Computed values

La6BiSe5 (lanthanum bismuth selenide) in No. 12, (010) surface, d_slab = 19.5 Å
functional: HSE06
workfunction: 2.2 eV